DFT results

Compound & Symmetry & System & Functional & Remark & Result \\
\hline
AlN (aluminum nitride) & - & N self-interstitial, charge +2, spin 1/2, about C1 symmetry, nucleus: Al with 4 N at 1.83 to 1.95 Å, 2.75 Å from the atom with the most spin & PBEsol on HSE06 geometries & - & quadrupole coupling eQVzz/h of ²⁷Al 17.1 MHz; net spin on the atom (in its Voronoi cell) 0.035 electrons \\
hafnon (hafnium orthosilicate) & - & O vacancy defect complexed with an O vacancy defect, charge -1, spin 1/2, about C1 symmetry, nucleus: Si with 3 O at 1.68 to 1.70 Å, 2.75 Å from the atom with the most spin & DFT-HSE06 & this charge is never the stable one; the isotropic part lacks core polarization & principal ²⁹Si hyperfine value (smallest in size) -2.16 MHz; principal ²⁹Si hyperfine value (middle in size) 2.70 MHz; principal ²⁹Si hyperfine value (largest in size) -18.6 MHz \\
Al-doped rutile TiO$_{2}$ with 2 Al replacing Ti and 1 O vacancy per 16 formula units & - & lowest-energy configuration found, (101) film under +2% biaxial strain, space group P1 & DFT-PBEsol & not checked against measurements; the rutile cell can't hold a distortion that may lower it; for one orientation of the dopants & strain energy relative to the stress-free cell 22.5 meV per formula unit; mean in-plane stress (positive if tensile) 5.6 GPa \\
gaseous Bi(SiH3)2 & - & name: bis(silyl)bismuth & PBE0-D3(BJ)//ωB97X-D3(BJ) & not checked against measurements & vertical ionization energy 7.71 eV; adiabatic ionization energy 7.50 eV; vertical electron affinity 1.72 eV; adiabatic electron affinity 1.89 eV; anion vertical detachment energy 2.01 eV \\
gas-phase dissociative ionization e⁻ + nPrNH2 → CH3CH2CHNH2 + H⁺ + 2 e⁻ & - & parent molecule: propylamine & PBE0-D3(BJ)//ωB97X-D3(BJ) & - & thermochemical threshold energy at 0 K 17.32 eV \\
β-Si3N4(0001) with 6.0 NH2 and 6.0 NH per nm² & - & C atom (in C4H12NSi; bonded to 3 H and N; one of 2 alike) of the adsorbed product of the step N-H* + SiMe2(NMe2)2 → N-SiMe2(NMe2)* + HNMe2, coverage 0.67 per nm² & PBEsol ΔSCF on r²SCAN+rVV10 geometries & not checked against measurements; the product may have lower forms & core-level C 1s binding-energy shift (relative to C bonded to 3 H and N in gaseous SiMe2(NMe2)2) -1.04 eV \\
4H-SiC & P63mc & vacancy of C, on the quasi-cubic site of C, net spin 0 μB at charge +2 and 1 μB at charge +1 & DFT-HSE06 & such values missed their lab check & emission width at 0 K (hole capture at charge +1) 0.43 eV \\
B$_{2}$H$_{6}$ on the bare iridium (111) surface & - & coverage 0.98 per nm², reacted: split into B2H3 (on Ir) and 3 × H (on Ir), 4 B-H bonds opened & r²SCAN+rVV10 & - & shortest bond from adsorbate B to surface Ir 2.12 Å; shortest bond from adsorbate H to surface Ir 1.66 Å \\
cubic vanadium zinc nitride V$_{3}$Zn$_{2}$N & P4$_{1}$32, #213 & structure optimized with r2SCAN & DFT-r2SCAN & - & mean Fermi velocity 1.91 ×10⁵ m/s \\
Sr-doped tetragonal (P42/nmc) ZrO$_{2}$ with Sr on 3.12% of cation sites and compensating vacancies on 1.56% of O sites & - & stress-free, Zr$_{31}$SrO$_{63}$ SQS supercell, one configuration & DFT-PBEsol & not checked against measurements & shortest edge of the pseudocubic cell 5.087 Å; middle edge of the pseudocubic cell 5.088 Å; longest edge of the pseudocubic cell 5.180 Å \\
β-Ga2O3 & C2/m & F on O's site next to Mg on Ga's site, in its lowest form at each charge & DFT-HSE06 & not checked against measurements & relaxation volume (charge +1, Fermi level at the valence band top) 4.9 Å³; relaxation volume (charge +1, Fermi level at the conduction band bottom) 12.3 Å³ \\
antipolar o-Hf$_{0.5}$Zr$_{0.5}$O$_{2}$ (100) film (Pbca, freestanding, 7 cation layers thick) & - & Miller indices referred to a 10.0 × 5.2 × 5.1 Å cell, alternating Hf and Zr planes, clean surface & HSE06 on r²SCAN+rVV10 geometries & not checked against measurements & surface energy (mean of both faces) 1.90 J/m2; energy relative to the bulk monoclinic (P21/c) phase 505.6 meV per cation; energy of the crystal that it was cut from relative to the bulk monoclinic (P21/c) phase 55.4 meV per cation; magnitude of the difference between its faces' vacuum levels 0.13 eV \\